TaNb2Si2 (#127), (100) slab, 10.0 Å thick; DFT-PBEsol; work function φ 4.37 eV
LaRu2GeP (#107), (100) slab, 8.3 Å thick; DFT-HSE06; work function φ 4.03 eV
Ag3CuAl2 (#99), (110) slab, 4.3 Å thick; GAM; work function φ 4.12 eV
Mg2Sn5 (P4/mbm), (100) surface, 10.4 Å film; DFT-r2SCAN; work function φ 4.07 eV
CuO2Br, (11-20) film, about 9 Å thick (on the ordered crystal's own axes), with Ni for the outermost Cu; DFT-HSE06 (remark: doubtful); work function φ 6.19 eV
RuCoCu, (10-10)-oriented slab, about 9 Å thick, with nickel in place of the outermost copper; DFT-r2SCAN (remark: doubtful); work function φ 4.64 eV
L12 AuCu3 (#221), (311) slab, 4.5 Å thick; r²SCAN+SOC; work function φ 4.75 eV
PaO2 (Fm-3m), (110) surface, 7.6 Å film; DFT-PBEsol; work function φ 2.24 eV